r²SCAN molecular dynamics predicts that the recoil ejection of H from the surface of amorphous SiO2 bearing OH, reconstructed and then loaded with 0.7 HCl per square nanometre (kick along the outward normal to the H atom and not to its ligands, which has 1 H-Cl bond to the surface or its ligands and lies 0.71 Å below the highest atom, 1.45 nm² cell at 0 K) (remark: not checked against measurements; a learned potential made the glass; from the kinematics of one elastic head-on hit from behind, so not a sputtering threshold) has a minimum incident He ion energy to reach the recoil threshold of 9.23 eV, a minimum incident Ne ion energy to reach the recoil threshold of 32.7 eV, a minimum incident Ar ion energy to reach the recoil threshold of 61.8 eV, a minimum incident Kr ion energy to reach the recoil threshold of 126 eV, a minimum incident Xe ion energy to reach the recoil threshold of 196 eV and an electron energy E_e required to produce the threshold recoil in a head-on elastic collision of 2.72 keV.

r²SCAN molecular dynamics gives the recoil ejection of H from the surface of GaAs(110), with one OH on each top Ga and one H on each top As (kick along the outward normal to the H atom, which has 1 H-O bond to the surface and is outermost, 1.35 nm² cell at 0 K) (remark: not checked against measurements; a weaker kick sends it skimming sideways, and might free it in the end; from the kinematics of one elastic head-on hit from behind, so not a sputtering threshold) a minimum incident He ion energy to reach the recoil threshold of 9.38 eV, a minimum incident Ne ion energy to reach the recoil threshold of 33.3 eV, a minimum incident Ar ion energy to reach the recoil threshold of 62.8 eV, a minimum incident Kr ion energy to reach the recoil threshold of 128 eV, a minimum incident Xe ion energy to reach the recoil threshold of 199 eV and an electron energy E_e required to produce the threshold recoil in a head-on elastic collision of 2.76 keV.

r²SCAN molecular dynamics gives the recoil ejection of Ni from the surface of bare NiSi(010), in the setting Pnma, whose b is the shortest axis (kick along the outward normal to the Ni atom, which has 3 Ni-Ni and 4 Ni-Si bonds to the surface and lies 0.03 Å below the highest atom, 1.13 nm² cell at 0 K) (remark: not checked against measurements; from the kinematics of one elastic head-on hit from behind, so not a sputtering threshold) a minimum incident He ion energy to reach the recoil threshold of 31.1 eV, a minimum incident Ne ion energy to reach the recoil threshold of 9.77 eV, a minimum incident Ar ion energy to reach the recoil threshold of 7.72 eV, a minimum incident Kr ion energy to reach the recoil threshold of 7.68 eV, a minimum incident Xe ion energy to reach the recoil threshold of 8.71 eV and an electron energy E_e required to produce the threshold recoil in a head-on elastic collision of 171 keV.

r²SCAN molecular dynamics gives the recoil ejection of O from the surface of initially adsorbate-free Al(110) slab with O added at an areal density of 6.7 nm⁻² (kick along the outward normal to the O atom, which has 2 O-Al bonds to the surface and is outermost, 0.90 nm² cell at 0 K) (remark: this method missed its lab check on differences between elements' cohesive energies; from the kinematics of one elastic head-on hit from behind, so not a sputtering threshold) a minimum incident He ion energy to reach the recoil threshold of 16.1 eV, a minimum incident Ne ion energy to reach the recoil threshold of 10.4 eV, a minimum incident Ar ion energy to reach the recoil threshold of 12.6 eV, a minimum incident Kr ion energy to reach the recoil threshold of 19.1 eV, a minimum incident Xe ion energy to reach the recoil threshold of 26.6 eV and an electron energy E_e required to produce the threshold recoil in a head-on elastic collision of 70.2 keV.